With r²SCAN+rVV10, we obtain for KBaBiCdO6 in F-43m a magnetic moment per atom of 0.2 μ_B/atom.

With DFT (LDA), we obtain for Mo4TcSiB2 in I4/mcm a magnetic moment per atom of 0.0 μ_B/atom.

With r²SCAN+D4, we obtain for Y4C3Br4 in P-1 a magnetic moment per atom of 0.0 μ_B/atom.

With DFT-r2SCAN, we obtain for MgBe3O4 in P-43m a magnetic moment per atom of 0.0 μ_B/atom.

Calculations on Mg3BN3 in P63/mmc with r²SCAN+rVV10 yield a magnetic moment per atom of 0.0 μ_B/atom.

With DFT-r2SCAN, we obtain for AlHfTe3 in R-3 a magnetic moment per atom of 0.0 μ_B/atom.

Calculations on NiBe6 in R-3 with DFT-r2SCAN yield a magnetic moment per atom of 0.0 μ_B/atom.

Calculations on Ge4S5 in P-3m1 with DFT-PBEsol yield a magnetic moment per atom of 0.0 μ_B/atom.

With r²SCAN+rVV10, we obtain for PtTe3 in C2/m a magnetic moment per atom of 0.0 μ_B/atom.

With r²SCAN+rVV10, we obtain for PbSn in Immm a magnetic moment per atom of 0.0 μ_B/atom.

With DFT-r2SCAN, we obtain for BaPbTi2O6 in R3m a magnetic moment per atom of 0.0 μ_B/atom.

Calculations on In5As3S3 in Pmm2 with r²SCAN+rVV10 yield a magnetic moment per atom of 0.0 μ_B/atom.

With HSE06+D3, we obtain for YInTeSe in R3m a magnetic moment per atom of 0.0 μ_B/atom.

With r²SCAN+rVV10, we obtain for HgZnTe2 in Ibam a magnetic moment per atom of 0.0 μ_B/atom.

Calculations on Li3Ti4O8 in R-3m with DFT-r2SCAN yield a magnetic moment per atom of 0.0 μ_B/atom.

Calculations on SbTe in P-3m1 with r²SCAN+rVV10 yield a magnetic moment per atom of 0.0 μ_B/atom.